Calculations on 50.3ZnO–25.1SnO2–9.3Al2O3–15.3WO3 glass (mol%) with r2SCAN (remark: a learned potential made the glass) yield a static dielectric constant of 13.7.

Calculations on 55SiO2–40BaO–5MgO glass (mol%) with r2SCAN (remark: a learned potential made the glass) yield a static dielectric constant of 10.1.

Calculations on amorphous Al50Mg21Si18K11 oxide with r2SCAN (remark: a learned potential made the glass) yield a static dielectric constant of 7.11.

With r2SCAN, we obtain for amorphous Hf80Mg20 oxide (remark: a learned potential made the glass) a static dielectric constant of 20.0.

Calculations on amorphous Si94P6 oxide with r2SCAN (remark: a learned potential made the glass) yield a static dielectric constant of 3.87.

Calculations on 94.7ZrO2-5.3Al2O3 glass (mol%) with r2SCAN (remark: a learned potential made the glass) yield a static dielectric constant of 21.3.

With r2SCAN, we obtain for amorphous Sn70Si30 oxide (remark: a learned potential made the glass) a static dielectric constant of 12.0.

With r2SCAN, we obtain for amorphous Sn56Ge29In15 oxide (remark: a learned potential made the glass) a static dielectric constant of 12.6.

Calculations on 63.9Al2O3-19.7ZrO2-16.4SiO2 glass (mol%) with r2SCAN (remark: a learned potential made the glass) yield a static dielectric constant of 8.92.

Calculations on amorphous Hf32La29Sc28Ta11 oxide with r2SCAN (remark: a learned potential made the glass) yield a static dielectric constant of 22.1.

With r2SCAN, we obtain for Al0.65Zr0.27Hf0.08O0.67N0.67 glass (remark: a learned potential made the glass) a static dielectric constant of 15.3.

With r2SCAN, we obtain for 61TiO2-39HfO2 glass (mol%) (remark: a learned potential made the glass) a static dielectric constant of 26.0.

With r2SCAN, we obtain for Y0.47Si0.39Zr0.14O1.636N0.086 glass (remark: a learned potential made the glass) a static dielectric constant of 12.7.

With r2SCAN, we obtain for amorphous Hf83La17 oxide (remark: a learned potential made the glass) a static dielectric constant of 20.5.

With r2SCAN, we obtain for B64N36 glass (mass density 2.437 g cm⁻³) (remark: a learned potential made the glass) a static dielectric constant of 11.1.

With r2SCAN, we obtain for Si0.51Sr0.3Zr0.19O1.258N0.295 glass (remark: a learned potential made the glass) a static dielectric constant of 10.4.

With r2SCAN, we obtain for 62Al2O3-38La2O3 glass (mol%) (remark: a learned potential made the glass) a static dielectric constant of 14.2.

With r2SCAN, we obtain for 59.8SnO2–22.7SiO2–14.4HfO2–3.1In2O3 glass (mol%) (remark: a learned potential made the glass) a static dielectric constant of 13.1.

Calculations on 66.7Al2O3–23.8B2O3–9.5ZrO2 glass (mol%) with r2SCAN (remark: a learned potential made the glass) yield a static dielectric constant of 7.85.

Calculations on 80.2La2O3-19.8SiO2 glass (mol%) with r2SCAN (remark: a learned potential made the glass) yield a static dielectric constant of 24.5.

With r2SCAN, we obtain for amorphous Nb32Al7Te61 oxide (remark: a learned potential made the glass) a static dielectric constant of 22.4.

With r2SCAN, we obtain for Hf0.94Al0.06O1.29N0.453 glass (remark: a learned potential made the glass) a static dielectric constant of 21.0.

Calculations on Al0.37Si0.33B0.3O1.19N0.316 glass with r2SCAN (remark: a learned potential made the glass) yield a static dielectric constant of 5.68.

Calculations on 91.3SiO2-8.7Na2O glass (mol%) with r2SCAN (remark: a learned potential made the glass) yield a static dielectric constant of 4.32.

Calculations on Ga17Se59Te24 glass with r2SCAN (remark: a learned potential made the glass) yield a static dielectric constant of 19.4.

With r2SCAN, we obtain for 31HfO2–14.9Al2O3–27.6TiO2–26.4SiO2 glass (mol%) (remark: a learned potential made the glass) a static dielectric constant of 12.7.

With r2SCAN, we obtain for amorphous Si0.67B0.33O1.06N0.52 (remark: a learned potential made the glass) a static dielectric constant of 4.72.

Calculations on amorphous Ta52Ti48 oxide with r2SCAN (remark: a learned potential made the glass) yield a static dielectric constant of 22.6.

With r2SCAN, we obtain for amorphous B44Ge24Ca21Si11 oxide (remark: a learned potential made the glass) a static dielectric constant of 6.61.

Calculations on 73ZnO–27GeO2 glass (mol%) with r2SCAN (remark: a learned potential made the glass) yield a static dielectric constant of 11.6.

With r2SCAN, we obtain for 57.5In2O3–28.3ZnO–14.2ZrO2 glass (mol%) (remark: a learned potential made the glass) a static dielectric constant of 17.4.

Calculations on Ge22Sb7Se43Te28 glass with r2SCAN (remark: a learned potential made the glass) yield a static dielectric constant of 15.8.